DFT results

Compound	Space group	Case	Theory	Remark	Result
InAl2As2P	Pm	-	SevenNet-0+D3(BJ) (machine-learned potential)	-	K_0 71 GPa
Ni2In3	P-3m1	+1% biaxial strain in the (11-20) plane	GGA-PBEsol	-	lowest optical-branch frequency at the BZ center (negative for an imaginary mode) 107.9 cm-1
CsK2BiF6	R3	-	r²SCAN	-	lowest optical-branch frequency at the BZ center (negative for an imaginary mode) 56.60 cm-1
KBaSb	P6_3/mmc	-	PET-OMat-S (machine-learned potential)	without LO-TO splitting	highest Γ-point phonon frequency 168 cm-1